First-principles data

orthorhombic CoSbTe (No. 29) was studied in HSE06, where its calculated smallest valence-to-conduction band separation at the same k-point equals 0.81 eV. BaYTiN3 (C2/c) was studied in HSEsol, where its calculated smallest valence-to-conduction band separation at the same k-point equals 2.32 eV, its calculated energy gap including spin-orbit interaction equals 2.28 eV, its calculated density equals 5.75 g/cm^3 and its energy relative to competing phases equals 75 meV atom⁻¹.